Calculated properties

[DFT (r2SCAN)] Sc3IrO6 (R-3): distance to the next valence band = 0.00 eV
[r2SCAN+U] Li2NiO3 (C2/m): distance to the next valence band = 0.11 eV
[DFT (r2SCAN)] Fr2AgScF6 (Fm-3m): distance to the next valence band = 0.00 eV
[DFT (r2SCAN)] PbAlF5 (I4/m): distance to the next valence band = 0.00 eV
[r2SCAN+rVV10] C16H18Br2N2Zn (P21/m): distance to the next valence band = 0.00 eV
[DFT (r2SCAN)] KAcSnO4 (I4mm): distance to the next valence band = 0.08 eV
[r2SCAN+rVV10] C20H18O (P-1): distance to the next valence band = 0.25 eV
[r2SCAN+rVV10] Sn4Se3S (Pmn21): distance to the next valence band = 0.00 eV
[DFT (r2SCAN)] Li3Sc(BO3)2 (P21/c): distance to the next valence band = 0.00 eV
[DFT (r2SCAN)] KCO2N3 (P21/c): distance to the next valence band = 0.00 eV
[DFT (r2SCAN)] ordered Rb0.5Li0.5LaO2 (Cmcm): distance to the next valence band = 0.00 eV
[DFT (r2SCAN)] NaLu(CO3)2 (C2/c): distance to the next valence band = 0.00 eV
[DFT (r2SCAN)] Sr2PH (P21/c): distance to the next valence band = 0.23 eV
[DFT (r2SCAN)] Rb3BeH5 (I4/mcm): distance to the next valence band = 1.01 eV
[r2SCAN+rVV10] C13H17BrO3 (P21): distance to the next valence band = 0.15 eV
[r2SCAN+rVV10] C9H14O3 (P-1): distance to the next valence band = 0.00 eV
[r2SCAN+rVV10] C6H6N4S2 (P21/c): distance to the next valence band = 0.00 eV
[r2SCAN+rVV10] Ag2TeCl6 (R-3): distance to the next valence band = 0.03 eV
[DFT (r2SCAN)] NaMg4(AsO4)3 (I-42d): distance to the next valence band = 0.00 eV
[r2SCAN+rVV10] PbHgIn2I4 (C2/m): distance to the next valence band = 0.61 eV
[r2SCAN+rVV10] C10H10O4 (P-1): distance to the next valence band = 0.24 eV
[DFT (r2SCAN)] Cs2BaTa2O7 (I4/mmm): distance to the next valence band = 0.00 eV
[r2SCAN+rVV10] Rb2LiScCl6 (Fm-3m): distance to the next valence band = 0.00 eV
[r2SCAN+rVV10] C2H18F6N8O2Si (P-1): distance to the next valence band = 0.19 eV